crystal & symmetry & case & theory & result \\
\hline
orthorhombic Ti$_6$MnTeO$_{16}$ & Cmm2 & - & r2SCAN+U & energy of formation -2.84 eV/atom \\
monoclinic RuLa$_3$O$_4$N$_2$ & Pc & - & r2SCAN & energy of formation -2.22 eV/atom \\
orthorhombic divanadium trioxide & Ibca & - & r2SCANh & net moment 0.40 μB/atom \\
trigonal AlSrSiH & P3m1 & - & r2SCAN & density 3.11 g/cm³; energy above competing phases -54 meV/atom; cohesive energy 3.62 eV/atom \\
monoclinic Be$_3$OF$_4$ & P2/m & - & HSE06 & calculated least direct gap 10.13 eV \\
triclinic Si$_3$H$_3$OBr$_7$·H$_2$O & P1 & NSP calculation & r2SCAN+D4 & volume 23.8 Å³/atom \\
Mn3As2 & P-3m1 & - & r2SCAN & energy of formation -0.41 eV/atom \\
tetragonal Mo$_2$La$_4$O$_9$ & I$\bar{4}$ & - & PBE & energy of formation -2.87 eV/atom \\